Formula  Case  Theory  Remark  Interatomic distance between bonded O and S atoms [Å]  d(O–Cu_surf) [Å]  z coordinate relative to the highest non-hydrogen atom of the slab without adsorbate [Å]
clean Cu2O(111) slab  O atom (in CH3O3S; bonded to S, and to Cu of the surface) of reacted MeSO3H (split into CH3O3S (on Cu) and H (on O)), coverage 0.81 per nm²  r2SCAN+rVV10  another termination may be more stable; the surface is metastable, as it has a lower form; includes a rearrangement of the slab; other products may be lower  1.50  1.86  1.3